Simulation summary

We ran r2SCAN meta-GGA on neutral Ir on the Cr site in CrIr3 (space group P6_3/mmc) (24-atom cell, Ir-rich) and found that its defect formation energy is 0.29 eV.